DFT results

Task: estimate the GGA-PBEsol result for the (010) face of Li3TaO4 [C2/m, No. 12] (t_film = 4.6 Å).
Answer: surface energy γ 1.94 J m⁻²

Task: estimate the r2SCAN+SOC result for a Nb atom occupying a Ti lattice site (Nb(Ti)) in B19 TiPd [Pmma, No. 51] (1/16 substitution) (remark: doubtful: it includes the strain energy of another functional's geometry).
Answer: energy of substitution 0.59 eV

Q: What does SOGGA give for DyCu2In [Fm-3m]?
A: The DOS near E_F (about ±0.4 eV) is 1.753 states/eV per atom, the spin polarisation in the vicinity of the Fermi level is -78.36 % and the largest local spin magnetic moment μ_spin is 4.735 μB.

Task: estimate the r²SCAN result for Mo3MnRu2 [P4/mmm, No. 123].
Answer: cell volume per atom 14.7 Å^3/atom

Q: What does BEEF-vdW give for a Fe atom occupying a Si lattice site (Fe(Si)) in Mg2GeSiN4 [Pmn2_1, No. 31] (1/4 substitution)?
A: The calculated energy gap between occupied and unoccupied states is 0.138 eV.

Task: estimate the r²SCAN result for Pt substituting for Ni in PdNi2 [Immm] (25% Pt).
Answer: DOS near E_F (about ±0.4 eV) 0.954 states/eV per atom, spin polarisation in the vicinity of the Fermi level -64.65 %, cell spin magnetic moment 3.527 μB and largest local spin magnetic moment μ_spin 0.980 μB

Task: estimate the LDA result for Co substituting for Fe in TiNbFe4 [F-43m] (1 in 16) (remark: doubtful: the result may owe much to the strain of another method's geometry).
Answer: cell spin magnetic moment 16.7 μB and largest local spin magnetic moment μ_spin 1.309 μB

Q: What does HSE03+SOC give for the (010) face of IrRhGe4 [I4_1/amd, No. 141] (t_film = 8.3 Å) (remark: doubtful: it includes the strain energy of another functional's geometry)?
A: The surface energy γ is 1.13 J m⁻².

Q: What does optB88-vdW give for the (110) face of Sr2Ca2Mg [I4/mmm, No. 139] (t_film = 8.8 Å) (remark: doubtful)?
A: The DOS near E_F (about ±0.2 eV) is 1.169 states/eV per atom.

Q: What does HSE12 give for NbMoAg2Al4 [Pmm2, No. 25]?
A: The DOS near E_F (about ±0.4 eV) is 0.465 states/eV per atom.

Task: estimate the LDA result for the (100) surface of Ni3CuAl2 [Cmmm] (3.5 Å film).
Answer: workfunction 4.48 eV

Q: What does HSE06 give for the (110) face of Ag4SbSe4 [C2/m, No. 12] (t_film = 11.0 Å)?
A: The workfunction is 5.77 eV.

Q: What does GGA-PBEsol give for neutral Cu in an interstitial position (Cu(i)) in BaCrSeO6 [C2, No. 5] (27-atom supercell, referenced to the pure elements)?
A: The defect formation energy is 1.02 eV.

Task: estimate the r²SCAN result for the (10-10) face of Sc2AuAl3 [P6_3/mmc, No. 194] (t_film = 4.6 Å).
Answer: workfunction 3.65 eV

Q: What does r²SCAN give for a Zr atom occupying a Ti lattice site (Zr(Ti)) (next to 2 Ge, 2 Mo, 3 Si and 4 Ti) in Ti5Mo5Ge3Si3 [Cm, No. 8] (1/10 substitution)?
A: The lattice parameter along the a axis is 9.135 Å, the lattice parameter b is 9.111 Å, the lattice parameter c is 7.391 Å, the average distance from the dopant site to its 11 nearest neighbors is 2.873 Å and the change in average atomic volume is 1.169 %.

Q: What does r²SCAN give for SnSO [Imma, No. 74]?
A: The isotropic shear modulus μ (Hill approximation) is 41.59 GPa, the Hill-averaged Young's modulus is 103.8 GPa, the ν_VRH is 0.247, the polycrystalline longitudinal elastic wave velocity v_l is 4.994 km/s, the polycrystalline transverse sound velocity is 2.893 km/s and the Debye temperature derived from elastic moduli is 361.0 K.